First-principles data

crystal  functional  remark  rate per path of hopping in the easiest direction (25 °C) [s⁻¹]  rate per path of hopping in the easiest direction (100 °C) [s⁻¹]  rate per path of hopping in the easiest direction (250 °C) [s⁻¹]  rate per path of hopping in the easiest direction (400 °C) [s⁻¹]
Au_1 on clean GaN(101̄0)  transition-state theory on rev-vdW-DF2 with r²SCAN+rVV10's prefactor  the same calculation in r2SCAN+rVV10 missed its lab check on barriers  1.1e+06  2.4e+07  8.2e+08  5.7e+09
one Cu atom adsorbed on two Au monolayers grown pseudomorphically on Ru(0001)  transition-state theory on RPBE with r²SCAN+rVV10's prefactor  not checked against measurements; the added element's arrangement is assumed  1.7e+09  7.4e+09  4e+10  1e+11